Mg5TeSe4 (I-4m2), neutral point defect V_{Se}, Se-rich limit | r²SCAN+rVV10 | formation energy: 4.55 eV
orthorhombic PdS2 (Pbca), neutral S vacancy, S-rich | r²SCAN | formation energy: 2.15 eV
Li3CaMnN3 (R-3), neutral point defect V_{N}, N-rich limit | r²SCAN | formation energy: 2.88 eV
michenerite (BiPdTe), neutral point defect V_{Te}, Te-rich limit | r²SCAN+rVV10 | formation energy: 1.88 eV
orthorhombic CaTiO3, neutral point defect V_{Ti}, Ti-rich limit | r²SCAN | formation energy: 13.96 eV
Pb5Zr2Ti3O15 (Cm), neutral point defect V_{Pb}, Pb-rich limit | r²SCAN | formation energy: 4.16 eV
MgMn3O4 (Pm-3m), neutral Mn vacancy, Mn-rich | r²SCAN+U | formation energy: 2.49 eV
Ba2Zr3S8 (C2/m), neutral point defect V_{S}, S-rich limit | r²SCAN+rVV10 | formation energy: 3.66 eV
Ca2RuGe2 (C2/m), neutral point defect V_{Ru}, Ru-rich limit | r²SCAN | formation energy: 0.97 eV
pyrite-type CdSe2 (Pa-3), neutral point defect V_{Se}, Se-rich limit | r²SCAN+rVV10 | formation energy: 0.92 eV
Y4InN3 (P63/mmc), neutral N vacancy, N-rich | r²SCAN | formation energy: 4.54 eV
Tl4GeS4 (Cc), neutral point defect V_{S}, S-rich limit | r²SCAN | formation energy: 1.66 eV
SrCu2GeS4 (P3_221), neutral point defect V_{S}, S-rich limit | r²SCAN | formation energy: 2.14 eV
Li2HfSe2S (Immm), neutral Se vacancy, Se-rich | r²SCAN+rVV10 | formation energy: 3.59 eV
V2CuC (P6_3/mmc), neutral point defect Vac_{C}, C-rich limit | r²SCAN | formation energy: 2.54 eV
Al2MoO6 (P4_2/mnm), neutral point defect V_{O}, O-rich limit | r²SCAN | formation energy: 3.64 eV